crystal & system & functional & remark & result \\
\hline
the reaction NbF5* + SiCl3* → NbF4* + SiCl3F* on Si-terminated NbSi2(10-12) & - & rev-vdW-DF2 & further bonds break past the saddle & transition-state Nb–F bond length for the bond being broken 2.06 Å; forming F-Si bond distance at the TS 2.06 Å; absolute value of the transition-state imaginary frequency, frozen slab 191 cm⁻¹; q_Bader(ads) at the TS -0.93 e; E_ZPE(TS) − E_ZPE(IS) 0.01 eV \\
a Ga dangling bond (backed by two As and one O) near the interface of Al2O3 on Ga-terminated GaAs(001) & 0.7 Å into the GaAs from interface 1, the upper cation-terminated (001) face of GaAs against Al2O3, Fermi level at the VBM of GaAs, against H2 molecules & HSE & one site in one model; not checked against measurements & ΔEf (q = +1) from the H-terminated site -0.28 eV; ΔEf (q = 0) from the H-terminated site 0.87 eV; ΔEf (q = -1) from the H-terminated site 1.98 eV \\
amorphous In-Ga-Zn-O (In:Ga:Zn = 5:1:6) & Zn atom (neighbours O at 1.89, 1.95 and 2.05 Å; H at 1.67 Å; nearest metal In at 2.91 Å; 1.67 Å from the defect) at interstitial H (charge -1; as H on metal; nearest metals Zn at 1.7 Å, Zn at 1.8 Å, In at 2.6 Å, In at 2.9 Å and Ga at 3.0 Å) & LAK ΔSCF on r2SCAN geometries & not checked against measurements; a learned potential made the glass; usually not the lowest form at this charge; without the cell's charged background, about 0.2 eV higher per unit of positive charge & Zn 2p core-level binding energy shift relative to the Zn average in the defect-free film 0.04 eV \\
the gas-phase dissociative ionization e⁻ + GaMe3(PMe3) → GaMe2(PMe3) + CH3⁺ + 2 e⁻ & - & ωB97M-V//ωB97X-D3(BJ) & not checked against measurements & thermochemical threshold at 0 K 13.01 eV \\